Simulation summary

Within r2SCAN with the RPA's correction, WPd3 (I4/mmm) is found to have a mean formation energy of a set of vacancies (RPA-corrected) of 1.87 eV.
Within r2SCAN with the RPA's correction, Au2Ta (I4/mmm) is found to have a mean formation energy of a set of vacancies (RPA-corrected) of 1.96 eV.
Within r2SCAN with the RPA's correction, AlHfPt5 (P4/mmm) is found to have a mean formation energy of a set of vacancies (RPA-corrected) of 1.93 eV.
Within r2SCAN with the RPA's correction, Heusler AlPd2Ti (Fm-3m) is found to have a mean formation energy of a set of vacancies (RPA-corrected) of 1.36 eV.
Within r2SCAN with the RPA's correction, Pt3Al (Pm-3m) is found to have a mean formation energy of a set of vacancies (RPA-corrected) of 1.66 eV.
CaPt (P63/mmc) was studied in r2SCAN with the RPA's correction, where its mean formation energy of a set of vacancies (RPA-corrected) equals 1.85 eV.
Within r2SCAN with the RPA's correction, CoTa (Pm-3m) is found to have a mean formation energy of a set of vacancies (RPA-corrected) of 2.24 eV.
Al2NiRu (Fm-3m) was studied in r2SCAN with the RPA's correction, where its mean formation energy of a set of vacancies (RPA-corrected) equals 1.13 eV.
Within r2SCAN with the RPA's correction, LaPd5 (P6/mmm) is found to have a mean formation energy of a set of vacancies (RPA-corrected) of 1.39 eV.
Within r2SCAN with the RPA's correction, Ge3PtSr2 (Pmm2) is found to have a mean formation energy of a set of vacancies (RPA-corrected) of 1.38 eV.
Heusler Pd2TiSn (Fm-3m) was studied in r2SCAN with the RPA's correction, where its mean formation energy of a set of vacancies (RPA-corrected) equals 0.90 eV.
Within r2SCAN with the RPA's correction, Ge2Ir (Fm-3m) is found to have a mean formation energy of a set of vacancies (RPA-corrected) of 1.55 eV.
Cu2NiTi (I4/mmm) was studied in r2SCAN with the RPA's correction, where its mean formation energy of a set of vacancies (RPA-corrected) equals 1.34 eV.
Within r2SCAN with the RPA's correction, CsCl-type CaPd is found to have a mean formation energy of a set of vacancies (RPA-corrected) of 1.40 eV.
Within r2SCAN with the RPA's correction, AlCa (Pnma) is found to have a mean formation energy of a set of vacancies (RPA-corrected) of 1.64 eV.
BaPd5 (P6/mmm) was studied in r2SCAN with the RPA's correction, where its mean formation energy of a set of vacancies (RPA-corrected) equals 1.24 eV.
HfSi (Cmcm) was studied in r2SCAN with the RPA's correction, where its mean formation energy of a set of vacancies (RPA-corrected) equals 1.96 eV.
Au3Li (I4/mmm) was studied in r2SCAN with the RPA's correction, where its mean formation energy of a set of vacancies (RPA-corrected) equals 0.90 eV.
Ni2SiZr (P63/mmc) was studied in r2SCAN with the RPA's correction, where its mean formation energy of a set of vacancies (RPA-corrected) equals 1.99 eV.